DFT results

When Ga$_6$In$_3$ScO$_{12}$N$_2$ (#156) (temperature: 300) is calculated with r²SCAN, the lattice thermal conductivity along the most conductive direction at room temperature (BTE, r2SCAN) is 17.17 W/mK, the isotopically pure average lattice thermal conductivity at room temperature (r2SCAN, BTE) is 15.32 W/mK, the 4ph scattering rate Γ$_{4ph}$ normalised by the total rate for heat-carrying modes at room temperature (BTE with r2SCAN force constants) is 4.1 %, the phonon MFP at 50% of cumulative κ$_L$ at room temperature from the Boltzmann transport equation with r2SCAN is 74.9 nm, the κ$_{ph}$,a (300 K, r2SCAN BTE) is 17.17 W/mK and the b-axis κ$_l$ at room temperature obtained by solving the BTE with the r²SCAN functional is 17.17 W/mK. We ran r²SCAN on platinum hafnium oxide (PtHfO$_4$) (#13) and found that its lattice thermal conductivity along the most conductive direction at room temperature (BTE, r2SCAN) is 23.03 W/mK and its phonon thermal conductivity divided by linear expansion coefficient at room temperature from r2SCAN is 5.98 MW/m. When Cs₃TaTe₂S₂ (Pnma, orthorhombic) (temperature: 300) is calculated with r2SCAN+rVV10, the lattice thermal conductivity along the most conductive direction at room temperature (BTE, r2SCAN) is 0.26 W/mK, the isotopically pure average lattice thermal conductivity at room temperature (r2SCAN, BTE) is 0.23 W/mK, the 4ph scattering rate Γ$_{4ph}$ normalised by the total rate for heat-carrying modes at room temperature (BTE with r2SCAN force constants) is 20.4 %, the phonon MFP at 50% of cumulative κ$_L$ at room temperature from the Boltzmann transport equation with r2SCAN is 9.1 nm, the κ$_{ph}$,a (300 K, r2SCAN BTE) is 0.26 W/mK and the b-axis κ$_l$ at room temperature obtained by solving the BTE with the r²SCAN functional is 0.19 W/mK. When AlAsO$_4$ (#65) (temperature: 300) is calculated with r²SCAN, the lattice thermal conductivity along the most conductive direction at room temperature (BTE, r2SCAN) is 69.15 W/mK, the isotopically pure average lattice thermal conductivity at room temperature (r2SCAN, BTE) is 49.08 W/mK, the 4ph scattering rate Γ$_{4ph}$ normalised by the total rate for heat-carrying modes at room temperature (BTE with r2SCAN force constants) is 3.3 %, the phonon MFP at 50% of cumulative κ$_L$ at room temperature from the Boltzmann transport equation with r2SCAN is 67.0 nm, the κ$_{ph}$,a (300 K, r2SCAN BTE) is 25.68 W/mK and the b-axis κ$_l$ at room temperature obtained by solving the BTE with the r²SCAN functional is 52.11 W/mK.